DFT results

Q: What does r²SCAN give for WNi8 [I4/mmm]?
A: The lattice constant a is 7.461 Å, the lattice constant c is 3.535 Å, the density is 11.03 g/cm³, the mean distance to the nearest neighbour is 2.480 Å, the shortest distance from W to its first shell of neighbours is 2.494 Å and the longest distance from W to its first shell of neighbours is 2.497 Å.

Task: estimate the PET-OMat-S+D3(BJ) (machine-learned potential) result for In2AlSb3 [Imm2].
Answer: volume 33 Å³/atom

Q: What does MACE-MPA-0 (machine-learned potential) give for Nb2Fe3Co [R-3m]?
A: The shear modulus (Hill average) is 50.91 GPa, the Young's modulus (Hill average) is 138.9 GPa, the elastic constant C11 is 245.1 GPa, the elastic constant C12 is 134.6 GPa, the elastic constant C13 is 127.9 GPa and the elastic constant C33 is 258.4 GPa.

Q: What does GFN1-xTB (tight binding) give for Ag7Ge [Fm-3m]?
A: The bulk modulus is 108 GPa.

Task: estimate the TPSS result for W3Cr3C2N4 [P3m1].
Answer: computed band gap 0.0 eV

Q: What does HSE give for ordered Mg0.5Hg0.5MnTe2 [R3m] (remark: not the ground state)?
A: The energy of formation is -0.7 eV/atom.

Q: What does PET-MAD-S 1.6 (machine-learned potential) give for Pb3Cd2S3Te2 [R3m]?
A: The bulk modulus is 53 GPa.

Task: estimate the r2SCAN+D3(BJ) result for C16H11BrO [P1].
Answer: volume 10 Å³/atom

Task: estimate the GGA-PBEsol result for Ga4GeSb2Se [I-42m].
Answer: energy of formation -0.2 eV/atom

Q: What does HSE06+D3(BJ) give for C4Cl3CoO4Ge [R3] (at 0.5 GPa)?
A: The volume is 19 Å³/atom.

Q: What does SCAN give for ordered Hf0.5Ti0.5TaO4 [P2/m]?
A: The density of states within about 0.4 eV of the Fermi level is 0.287 states/eV per atom, the spin polarisation near the Fermi level is 69.86 % and the largest spin moment on one atom is 0.949 μB.

Task: estimate the HSE result for TaAu2 [P6/mmm].
Answer: density of states within about 0.2 eV of the Fermi level 0.215 states/eV per atom and mean Fermi velocity 8.501 10⁵ m/s